Calculated properties

| compound | symmetry | case | experiment | method | remark | result |
|---|---|---|---|---|---|---|
| Hdmpd adsorbed on Ru(10-11) | - | Hdmpd: 2,4-dimethyl-1,3-pentadiene | - | detailed balance with unit sticking on r2SCAN+rVV10//rev-vdW-DF2 | the same calculation in rev-vdW-DF2 missed its lab check on binding energies | log10 of the desorption rate constant in s⁻¹ at 200 °C -15.0; log10 of the desorption rate constant in s⁻¹ at 300 °C -9.0; log10 of the desorption rate constant in s⁻¹ at 400 °C -4.8 |
| nitrogen-on-oxygen substitutional defect in amorphous indium-gallium-zinc oxide (In:Ga:Zn molar ratio of 10:1:1) | - | O site originally coordinated by three In (2.08, 2.11, 2.52 Å) and one Zn (2.09 Å) | - | DD-PBE0 | a learned potential made the glass; not checked against measurements, and a related check on crystals missed; a single hole may be bound too weakly; one site in one model; may include the glass's own relaxation | effective U parameter (correlation energy) -0.54 eV |
| reaction Ir(EtCp)* + O* → Ir(cyclo[C(CHCH3)CHCHCHCH])* + OH* on Ir(211) | - | - | - | optB88-vdW//rev-vdW-DF2 | the same calculation in rev-vdW-DF2 missed its lab check | energy barrier measured from the isolated adsorbed reactants 1.19 eV |
| W(110)/a-Al<sub>2</sub>O<sub>3</sub>/W(110) MIM structure with 6.2 added oxygen atoms per nm² | - | model's 2 W atoms bonded to five W and three O in the electrode in a stack | - | PBEsol on r2SCAN geometries | atoms' shifts narrowly missed their lab check; one small model of the interface; the stack has a lower, rebuilt form | initial-state ⟨ΔE<sub>B</sub>⟩ of W 4f referenced to the mean line inside the electrode 0.65 eV; minimum initial-state contribution to the W 4f binding-energy shift, measured from the mean line inside the electrode 0.64 eV; W 4f ΔBE (initial state, max) vs. the electrode-interior average 0.66 eV |
| H_i in amorphous InGaZnO<sub>4</sub> | - | structure 3, 168 atoms per cell | - | r²SCAN | a learned potential made the glass; the activation energy is too high, to judge by measurements | long-range E<sub>m</sub> from the lowest-energy site in the +1 charge state 1.48 eV |
| otherwise Cl-saturated Si(001)(2×1) containing rebonded SB steps | - | reaction Br* + H* → HBr(g) (recombinative desorption) at two neighbouring rebonded atoms at a step's foot (Si-Br and Si-H), lateral cell area of 4.73 nm² | - | transition-state theory on HSE06-D3(BJ)//r2SCAN+rVV10 | r2SCAN+rVV10 missed its lab check on barriers; the products lie above the transition state; the saddle may be that of another motion | lg(k/s⁻¹) at 400 °C -7.3; lg(k/s⁻¹) at 600 °C -2.4; lg(k/s⁻¹) at 800 °C 0.7; lg(k/s⁻¹) at 1000 °C 2.8 |
| gas-phase reaction [CuMe]2 → 2 CuMe | - | - | - | CCSD(T)//PBE0-D3(BJ) | not checked against measurements | heat of dissociation at 298 K 135.0 kJ/mol |
| cubic LuH<sub>2</sub> | - | - | a = 5.033 Å (fluorite type) | RPBE | - | length of lattice vector a 5.066 Å |
| bcc molybdenum (110) junction with an approximately 4 Å thick melt-quenched Mo<sub>2</sub>O<sub>5</sub> film at the interface | - | small samples, N = 3, lowest-energy one taken, film stack named from the bottom layer upward, close-packed directions parallel | - | RPBE | the same calculation in r2SCAN missed its lab check; a learned potential made the glass; the film has reacted with the leads; a small or negative work is unsure | relaxed work of separation at the weakest unrelaxed cut -0.05 J/m^2 |
| hydroxylated (-111) surface of monoclinic ZrO<sub>2</sub>, bearing 4.5 bridging OH groups per square nanometre | - | reaction O-H* + O-Hf(NEtMe)3* → (O)2Hf(NEtMe)2* + HNEtMe (later ligand exchange; following O-H* + Hf(NEtMe)4 → O-Hf(NEtMe)3* + HNEtMe; the grafted Hf is bonded to two O of the surface), lateral cell area of 1.33 nm² | - | r2SCAN+rVV10 | - | q<sub>B</sub>(reacting Zr, TS) 2.65 e; q<sub>B</sub>(reacting O, TS) -1.30 e; q<sub>B</sub>(reacting H, TS) 0.56 e; q<sub>B</sub>(reacting Hf, TS) 2.51 e; q<sub>B</sub>(reacting N, TS) -1.24 e |
| bimolecular gas-phase exchange Co(CH<sub>2</sub>CHCH<sub>2</sub>)(CO)<sub>3</sub> + BH<sub>3</sub> → CoH(CO)<sub>3</sub> + BH<sub>2</sub>CH<sub>2</sub>CHCH<sub>2</sub> | - | - | - | PBE0-D3(BJ)//ωB97X-D3(BJ) | not checked against measurements | ΔH<sub>rxn</sub> at 298 K 41.1 kJ/mol |
| amorphous In-Ga-Zn oxide (In:Ga:Zn = 1:1:2) | - | In atom (bonded to 5 O; 2.09 Å from the defect) at an O vacancy (charge +2; the missing O was bonded to 3 In and 1 Zn; nearest metals In at 2.1 Å, In at 2.2 Å, Zn at 2.4 Å, In at 2.8 Å and Zn at 3.5 Å) | - | HSE06 on r2SCAN geometries | such values missed their lab check, which had only other elements; a learned potential made the glass; includes a lasting rearrangement of the glass | ¹¹⁵In NQCC (C_Q) 258 MHz |
| amorphous multicomponent oxide with In, Ga and Zn cations in a mole ratio of 2:1:1 | - | O atom (bonded to 2 In and 2 Zn at 1.99 to 2.18 Å), undefected host, quenched structure no. 5 | - | LAK on r2SCAN geometries | such values missed their lab check; a learned potential made the glass | nuclear quadrupole coupling constant C_Q of ¹⁷O -1.54 MHz |
| in-layer Ti interstitial defect in free-standing ML 2H-WS<sub>2</sub> | - | - | - | r2SCAN+rVV10 | the same atoms are lower as another defect; not checked against measurements | binding energy of the free neutral atom to the sheet (positive if bound) 0.65 eV |
| cubic Y2O3 | Ia-3 | N on O's site next to a vacancy of O, in its lowest form at each charge | - | r²SCAN | its two charges lie on unlike sites or axes; not checked against measurements | (+1/0) charge transition level above the VBM 2.76 eV; pressure coefficient of the energy separation from the VBM up to the (+1/0) level -3 meV/GPa; pressure coefficient of the depth of the (+1/0) charge transition level below the conduction band edge 31 meV/GPa |
| bare (111) face of copper | - | reaction CoCp2 → C10H9Co* + H* (by C-H scission; CoCp2 = bis(cyclopentadienyl)cobalt), A = 0.88 nm², P = 10 Pa | - | transition-state theory on rev-vdW-DF2//r2SCAN+rVV10 | this method missed its lab check on sticking probabilities; assumes that the H is carried off | log₁₀ of the net reaction rate per surface site (s⁻¹) at 150 °C, side reactions ignored -0.6; log₁₀ of the net reaction rate per surface site (s⁻¹) at 250 °C, side reactions ignored -0.7; log₁₀ of the net reaction rate per surface site (s⁻¹) at 350 °C, side reactions ignored -0.8; log₁₀ of the net reaction rate per surface site (s⁻¹) at 450 °C, side reactions ignored -0.8 |